DFT results

Task: estimate the r2SCAN meta-GGA result for Si substituting for W at the coincidence interface of tetragonal WSi2(110) with Ti-terminated TiN(111) (lowest-energy site, 1 antisite per 0.71 nm², 4:9 surface-cell coincidence, twist 0.2°, TiN strain 1.2% and 0.4%) (remark: an idealized interface, with no sites tried inside the TiN).
Answer: distance from the Si antisite atom to the nearest other Si atom 2.35 Å, nearest-neighbour Si-Ti distance of the antisite atom 2.58 Å, nearest-neighbour Si-W distance of the antisite atom 2.88 Å, Bader charge of the antisite Si atom -0.46 e, Hirshfeld local moment of the Si antisite 0.00 Bohr magnetons and V_Voronoi of the Si antisite atom 14.3 Å³

Q: What does r2SCAN meta-GGA give for Si substituting for Ni at the coincidence interface of Si-terminated NiSi2(111) with Ta-terminated WC-type TaN(0001) (most stable site, one antisite atom per 0.88 nm², matched at 7:12 surface cells, rotated by 10.9°, TaN strained by -1% and -1%) (remark: an idealized interface, with no sites tried inside the TaN)?
A: The distance from the Si antisite atom to the nearest other Si atom is 2.36 Å, the nearest-neighbour Si-Ta distance of the antisite atom is 2.62 Å, the Bader charge of the antisite Si atom is -0.31 e, the Hirshfeld local moment of the Si antisite is 0.00 Bohr magnetons and the V_Voronoi of the Si antisite atom is 15.1 Å³.

Q: What does r2SCAN meta-GGA give for Si substituting for Mo at the coincidence interface of tetragonal MoSi2(110) with Ti(0001) (most stable site, one antisite atom per 0.71 nm², matched at 4:9 surface cells, rotated by 0.1°, Ti strained by 2.8% and 2.5%) (remark: an idealized interface, with no sites tried inside the Ti)?
A: The distance from the Si antisite atom to the nearest other Si atom is 2.33 Å, the nearest-neighbour Si-Ti distance of the antisite atom is 2.48 Å, the nearest-neighbour Si-Mo distance of the antisite atom is 2.81 Å and the V_Voronoi of the Si antisite atom is 14.5 Å³.

Q: What does r2SCAN+rVV10 give for Si substituting for Mo at the coincidence interface of tetragonal MoSi2(110) with two sheets of graphene (most stable site, one antisite atom per 0.71 nm², matched at 4:13 surface cells, rotated by 13.9°, graphene strained by 2.1% and 1.8%) (remark: an idealized interface, with no sites tried inside the graphene)?
A: The distance from the Si antisite atom to the nearest other Si atom is 2.51 Å, the nearest-neighbour Si-Mo distance of the antisite atom is 3.02 Å, the Bader charge of the antisite Si atom is -0.19 e and the V_Voronoi of the Si antisite atom is 16.9 Å³.

Q: What does r2SCAN meta-GGA give for Si-for-Ti substitution at the (113) twin interface in TiSi2 with the C54 structure (most stable site, one antisite atom per 0.72 nm², with a the shortest axis and c the longest)?
A: The distance from the Si antisite atom to the nearest other Si atom is 2.51 Å, the nearest-neighbour Si-Ti distance of the antisite atom is 2.68 Å, the Bader charge of the antisite Si atom is -0.27 e and the V_Voronoi of the Si antisite atom is 15.7 Å³.

Task: estimate the r2SCAN meta-GGA result for Si substituting for Ni at the coincidence interface of Si-terminated NiSi2(111) with Si-terminated 3C-SiC(111) (lowest-energy site, 1 antisite per 1.13 nm², 9:13 surface-cell coincidence, twist 13.9°, SiC strain 2.9% and 2.9%) (remark: an idealized interface, with no sites tried inside the SiC).
Answer: distance from the Si antisite atom to the nearest other Si atom 2.38 Å, Bader charge of the antisite Si atom -0.18 e, Hirshfeld local moment of the Si antisite 0.00 Bohr magnetons and V_Voronoi of the Si antisite atom 14.2 Å³

Q: What does r2SCAN meta-GGA give for Si substituting for Mo at the coincidence interface of tetragonal MoSi2(110) with bcc Ta(110) (most stable site, one antisite atom per 1.06 nm², matched at 3:7 surface cells, rotated by 24.7°, Ta strained by 1.4% and -3.1%) (remark: an idealized interface, with no sites tried inside the Ta)?
A: The distance from the Si antisite atom to the nearest other Si atom is 2.47 Å, the nearest-neighbour Si-Ta distance of the antisite atom is 2.66 Å, the nearest-neighbour Si-Mo distance of the antisite atom is 2.90 Å, the Bader charge of the antisite Si atom is -0.25 e and the V_Voronoi of the Si antisite atom is 14.4 Å³.